At the r2SCAN level, PbBi8Si7O28 [Cm] shows a mean atomic volume of 14.2 Å³/atom.